DFT results

HSE06 on r²SCAN geometries run on a-InGaZnO4 (cooling rate 270 K/ps), O atom (bonded to 3 In and 1 Zn; 3.22 Å from the defect) at an O vacancy (charge 0; the missing O was bonded to 1 In, 1 Ga and 2 Zn; nearest metals Ga at 1.5 Å, Zn at 1.8 Å, In at 2.3 Å, Zn at 2.6 Å and Ga at 3.4 Å) (remark: such values missed their lab check; a learned potential made the glass; the structure isn't a minimum in HSE06; includes a lasting rearrangement of the glass) finished: quadrupole coupling C_Q of ¹⁷O = 3.42 MHz